With r2SCAN+rVV10, we obtain for K₂CuCrSe₄ in Fddd a field gradient Vzz (K) of 0.60 ×10²¹ V/m², a field gradient's asymmetry (K) of 0.13, a quadrupole coupling size (K) of 0.879 MHz, a highest NQR line (K) of 0.441 MHz, a field gradient Vzz (Cu) of -2.74 ×10²¹ V/m² and a field gradient's asymmetry (Cu) of 0.28.